Simulation summary

compound & case & theory & remark & length of the shortest nitrogen–carbon bond [angstrom] & largest bond length d(N–C) [angstrom] & N-Ti bond distance [angstrom] & H-bond distance as acceptor, measured to the H on the donor N [angstrom] & vertical distance above the highest heavy atom of the adsorbate-free surface [angstrom] \\
\hline
(111)-oriented TiN with one NH on every N site of the next growth layer & N atom (in C6H18N3Ti; bonded to 2 C and Ti; accepting an H bond from N; one of 2 alike) of the adsorbed product of the step N-Ti(NEtMe)3* + NH3 → N-Ti(NH2)(NEtMe)2* + HNEtMe (earlier: Ti(NEtMe)4 binds at N-H and loses NEtMe as HNEtMe), coverage 1.08 per nm² & r2SCAN+rVV10 & an idealized termination; the product may have lower forms & 1.44 & 1.45 & 1.97 & 2.17 & 2.6 \\